AgORb (I4/mmm, #139) | r2SCAN meta-GGA | shear modulus G 11.6 GPa | modulus of elasticity 30.8 GPa | negative ratio of transverse to axial strain 0.32 | mass density 4.76 g/cm³ | bulk modulus (K) 29.1 GPa | universal anisotropic index 0.98